hafnium titanate (I-4m2) by DFT (PBEsol) (remark: doubtful) -> harmonic average of the effective mass of holes over crystal directions 2.449 m_e
Hf2SiGeO8 (Cm) by DFT (PBE) (remark: doubtful) -> harmonic average of the effective mass of holes over crystal directions 2.721 m_e